gas-phase reaction TiCl3(NHMe) → TiCl3 + NHMe by a collision-limit estimate on PBE0-D3(BJ) (remark: not checked against measurements) -> common logarithm of an upper bound on the high-pressure-limit rate constant in s⁻¹ at 200 °C -14.8, common logarithm of an upper bound on the high-pressure-limit rate constant in s⁻¹ at 300 °C -9.0, common logarithm of an upper bound on the high-pressure-limit rate constant in s⁻¹ at 400 °C -4.9
amorphous indium-gallium oxide (1:5 In:Ga), O atom (neighbours Ga at 1.86 Å (which has 4 O), Ga at 1.88 Å (4 O), Ga at 1.96 Å (3 O); 2.9 Å from the defect) at an O vacancy (charge 0; the missing O was bonded to 3 Ga; nearest metals Ga at 1.4 Å, Ga at 1.5 Å, Ga at 2.3 Å, Ga at 2.7 Å and Ga at 3.4 Å) by r²SCAN (remark: such values missed their lab check; a learned potential made the glass; includes a lasting rearrangement of the glass) -> nuclear quadrupole coupling constant C_Q of ¹⁷O 6.51 MHz, η (EFG) 0.26
one palladium atom on free-standing monolayer 1H-MoS$_{2}$ with oxygen in place of one sulfur of the upper face by RPBE on r2SCAN+rVV10 geometries (remark: not checked against measurements; the top is a crossing of two electronic states) -> through-sheet diffusion barrier from above, starting at the landing site 5.58 eV, activation energy for passing through the sheet from below, starting from the landing site 5.80 eV
Si, (Ge$_{\mathrm{Si}}$ + N$_{\mathrm{Si}}$) complex, charge 0, spin 1/2, about C3v symmetry, nucleus: Ge with 3 Si at 2.37 Å, part of the defect and with the most spin by DD-PBE0 on HSE06 geometries (remark: sensitive to the k-mesh; the isotropic part lacks core polarization) -> isotropic component of the germanium-73 hyperfine tensor -82.4 MHz, anisotropic ⁷³Ge hyperfine coupling constant b (A∥ = a + 2b) -22.6 MHz
CoSi$_{2}$, densely packed step exposing a triangular microfacet (step B) on the (111) facet, fluorite structure, unreconstructed, full Si-Co-Si trilayer termination, stoichiometric single-layer step on vicinal (221), terrace width 10.8 Å, most stable edge in PBEsol at midpoint chemical potentials, lowest-coordinated edge atom 6-fold Co by GGA-PBEsol (remark: the same calculation in r2SCAN+rVV10 missed its lab check) -> formation energy per step-edge period 648 meV, step formation energy β per unit length 172.4 meV/Å
decomposition of surface-bound RhO(CH$_{2}$CHCH$_{2}$) to surface-bound Rh(CH$_{2}$CHCH$_{2}$) and oxygen adatom on Rh(211) by harmonic transition-state theory on RPBE//rev-vdW-DF2 -> log10 of the forward rate constant in s⁻¹ at 200 °C 9.7, log10 of the forward rate constant in s⁻¹ at 300 °C 10.4, log10 of the forward rate constant in s⁻¹ at 400 °C 10.8, log10 of the reverse rate constant in s⁻¹ at 300 °C, per site at unit coverages 6.8
gaseous tris(dimethylamido)indium (In(NMe2)3), In atom (bonded to 3 N), isolated molecule by RPBE ΔSCF on r2SCAN+rVV10 geometries (remark: its lab check passed, but lacked some of these elements; its calibration, in a metal, may not carry over) -> In 3d5/2 core-electron binding energy (CEBE) relative to vacuum after calibration to a single measured line 450.01 eV
the gas-phase ion-pair formation e⁻ + Mo(NtBu)2Br → Mo(NtBu)Br⁻ + NtBu⁺ (rearranged) + e⁻ by ωB97M-V//ωB97X-D3(BJ) (remark: not checked against measurements) -> thermochemical threshold at 0 K 8.90 eV
gas-phase ion-pair formation e⁻ + TaMe4 → TaMe3⁺ + CH3⁻ + e⁻ by CCSD(T)//ωB97X-D3(BJ) (remark: not checked against measurements; a structure keeps a stray imaginary mode) -> thermochemical threshold at 0 K 9.21 eV
gaseous NiCp(OH), name: (cyclopentadienyl)(hydroxo)nickel by binary-encounter-Bethe (BEB) theory on Hartree-Fock orbitals with an ωB97M-V threshold (remark: not checked against measurements; its ionization threshold is unsure; Hartree-Fock's electronic state may differ from DFT's) -> σ$_{ion}$ (total, electron impact, 70 eV) 14.2 Å², σ$_{ion}$ (total, electron impact, 100 eV) 14.3 Å², σ$_{ion}$ (total, electron impact, 200 eV) 12.1 Å², σ$_{ion}$ (total, electron impact, 500 eV) 7.54 Å², σ$_{ion}$ (total, electron impact, 1000 eV) 4.72 Å²
dissociation step *RuCl₂(CO)₂ → *RuCl₂(CO) + *CO on I/Ru(0001) with 4.9 I atoms per nm² already on the surface, surface cell area 1.02 nm² by r2SCAN+rVV10//rev-vdW-DF2 (remark: the same calculation in rev-vdW-DF2 missed its lab check on clean surfaces' barriers; the barrier may be too low, as DFT didn't follow the whole path; it binds differently on the clean surface) -> difference in gas-referenced transition-state energy between the covered and clean surfaces (covered − clean) 2.63 eV
(0001)-oriented wurtzite Al$_{0.67}$Sc$_{0.33}$N between shorted (111)-oriented aluminum electrodes, single-domain film of 8 cation layers, minority cations ordered in zigzag chains, sharp interfaces, fcc Al electrodes strained to the film lattice by PBEsol on r2SCAN+rVV10 geometries (remark: the same calculation in HSE06 missed its lab check; an electrode reconstructed) -> Schottky barrier for electrons Φ$_{Bn}$ (P away from the contact) 0.74 eV, φ$_{Bn}$ at the interface where P points from the film into the electrode 0.87 eV, depth of the valence-band maximum below the electrode Fermi level (P away from the interface) 2.13 eV, Schottky barrier for holes Φ$_{Bp}$ (P toward the contact) 2.00 eV